[binary-encounter-Bethe (BEB) theory on Hartree-Fock orbitals with an ωB97M-V threshold] gaseous Si(OMe)3(OAc), name: (acetato)trimethoxysilane (remark: not checked against measurements): electron-impact total ionization cross section (TICS) at 12 eV = 0.274 Å², electron-impact total ionization cross section (TICS) at 15 eV = 1.43 Å²
[r2SCAN on r2SCAN+rVV10 geometries] α-cristobalite SiO2(101) with 4.9 NH2 per nm², surface N atom (bonded to 2 H, and to O of the adsorbate; donating an H bond to N; 0.7 Å above the adsorbate-free surface's top heavy atom) beside reacted O3 (split into H2NO (with NH2 from the slab, with no bond to the surface) and O2 (on Si)), coverage 0.61 per nm² (remark: one of several forms of this termination; the surface is metastable, as it has a lower form; other products may be lower): ground-state Bader charge of N = -0.45 e, Bader atomic charge q(N) in the core-hole final state, hole charge counted = -0.71 e
[r2SCAN+rVV10//rev-vdW-DF2] Al(CH₃)₃* → Al(CH₃)₂* + CH₃* on the (110) face of RhAl, Al/Rh-terminated, with 3.0 PF₃ nm⁻² preadsorbed, simulation cell of 1.01 nm² in the surface plane (remark: this method puts whole depositions too far uphill; a bond is so stretched that an adsorbate may be little more than its pieces; an adsorbed state may be short-lived): reaction energy with each species adsorbed separately = -0.41 eV
[RPBE] Mg diffusion along the Σ3 (112)[1-10] symmetric tilt grain boundary in fcc Al (remark: the same calculation in r2SCAN missed its lab check): activation energy for migration of the Mg–vacancy pair on Al sites along [11̄0] = 0.38 eV, activation energy for migration of the Mg–vacancy pair on Al sites along [111̄] = 0.67 eV, activation energy for migration of the Mg interstitial or interstitialcy along [111̄] = 0.87 eV
[HSE06-D3(BJ)//r2SCAN+rVV10] Ge(100)-(2×1):H,SH in which every dimer carries one SH and one H and every SH sits on the same side of the row, etch step (*Ge)2(*GeH)Ge(SH) + HCl(g) → (*Ge)2GeCl(SH) + *GeH2 (HCl breaking the Ge-Ge dimer bond), starting bond lengths at the Ge site: S 2.26, Ge 2.45, Ge 2.46, Ge 2.50 Å, 1.28 nm² cell (remark: not checked against measurements): ΔE_ads before reaction (negative if bound) = -0.34 eV, reaction energy from the separated reactants to the product = -0.43 eV
[ωB97M-V/C-PCM//B3LYP-D4] H₃PO₄-assisted water cleavage of the B–N bond, BN cluster model B(NH₂)(OH)-NHB(NH₂)₂, aqueous, plus 3 explicit H2O, etchant conc. 1 M, proceeding associatively on a path other than the lowest found (remark: this method missed its lab check): Gibbs free energy barrier at 25 °C (largest rise from the reactants or any preceding minimum) = 69.2 kJ/mol
[r2SCAN+rVV10 on r2SCAN geometries] tantalum interstitial in amorphous Al₂O₃, q = +4, midgap Fermi level, mean over the most stable site in each supercell (remark: not checked against measurements; a learned potential made the glass): solution energy relative to bulk Ta = 1.46 eV, insertion energy relative to an isolated Ta atom = -6.84 eV
[HSE06 on r2SCAN geometries] amorphous indium gallium zinc oxide with an atomic ratio of In:Ga:Zn = 3:2:1, Ga atom (bonded to 4 O; 3.27 Å from the defect) at an O vacancy holding one H (charge +1; as H on metal; the missing O was bonded to 2 In, 1 Ga and 1 Zn; nearest metals Ga at 1.8 Å, Zn at 2.1 Å, In at 2.2 Å, In at 2.5 Å and In at 3.4 Å) (remark: such values missed their lab check; a learned potential made the glass): C_Q (e²qQ/h) of ⁷¹Ga = 11.8 MHz
[rev-vdW-DF2//r2SCAN+rVV10] AlN(0001) after 8.0 HCl per nm² adsorb on a surface having three Al–NH₂ and one Al–NH₃ per four top-layer Al atoms, lateral cell area of 1.00 nm² (remark: the polar slab has an unscreened field): vacuum potential energy step change from the unmodified surface, relative to the deep-slab potential = 1.61 eV
[PBEsol on HSE06 geometries] α-aluminium oxide [R3̄c], V_Al-C_Al associate, charge +1, spin 3/2, about C1 symmetry, nucleus: C with 3 O at 1.28 to 1.29 Å, part of the defect, 6.88 Å from the atom with the most spin (remark: a state with opposed spins is lower; the ground state is unsure): A_iso(¹³C) = -0.09 MHz, dipolar ¹³C hyperfine coupling constant T (A∥ = a_iso + 2T) = 0.20 MHz, Voronoi spin population of the atom = -0.001 electrons
[HISS] a Si vacancy with added 2 H near the interface of SiO2 on the polar faces of 4H-SiC, 0.7 Å into the 4H-SiC from interface 1, the Si face, (0001), of 4H-SiC against SiO2 (remark: one site in one model; the same calculation in HSE06 missed its lab check): ε(-1/-2) − E_VBM, 4H-SiC = 2.32 eV
[HSE06] Au on Si's site with added H near the interface of SiO2 on Si(001), 3.6 Å into the Si from interface 1 (remark: one site in one model; not checked against measurements): binding energy (positive = bound) relative to interstitial H located 7.1 Å into the Si, with the Fermi level at the Si valence band maximum = 1.02 eV, binding energy Eb vs. H_i located 7.1 Å into the Si (EF at mid-gap of Si, positive = bound) = 1.55 eV, BE vs. interstitial H at depth 7.1 Å in Si (EF at Si CB edge, positive = bound) = 1.18 eV